- orthorhombic CoNiB (Ima2, no. 46), -1.5% biaxial strain in the (001) plane, other dimensions held: DFT (PBE) net magnetization 0.15 Bohr magnetons per atom